Simulation summary

r²SCAN+rVV10 gives atomic sulfur (one atom) on free-standing pristine ML 1H-WSe2 (at the transition state for passing through) (remark: bonds of the sheet break open; the guest pulls one of the sheet's atoms from its place) a sheet deformation energy of 7.33 eV and a total magnetic moment of 0.00 Bohr magnetons.
r²SCAN+rVV10 predicts that Zr adatom on free-standing single-layer hexagonal BN with an SW defect (at the transition state for passing through) (remark: the atom heals the defect) has a deformation energy of the sheet of 2.37 eV.